{"compound": "PbBeS2", "space_group": "P3m1", "method": "MACE-MPA-0 (machine-learned potential)", "remark": "doubtful: it relaxed to a cell whose proportions differ from the given one's by over 8%", "elastic constant C11 [GPa]": 84.94, "elastic constant C12 [GPa]": 28.42, "elastic constant C13 [GPa]": 21.80, "elastic constant C33 [GPa]": 94.03, "elastic constant C44 [GPa]": -15.77}